orthorhombic Ti6IrC4 [Cmcm] by DFT-r2SCAN → density of states at the Fermi energy 0.26 per eV per atom
rhombohedral SrSnTe2 [R-3m] by r2SCAN+rVV10 → electron effective mass m* 0.29 m_0
tetragonal MgZr6In [P4/mmm] by DFT-r2SCAN → reflectance trough wavelength 420 nm, reflectivity at the dip 50 %
triclinic C18H22Br4Hg2S2 [P-1] by r2SCAN+rVV10 → n-type DOS effective mass 7.1 m_0, effective DOS Nc (T = 300 K) 4.8e+20 cm^-3, spacing of the two lowest CBs 0.09 eV, effective mass of holes 4.9 m_0, valence band DOS mass 6.9 m_0, 300 K effective density of valence-band states NV 4.6e+20 cm^-3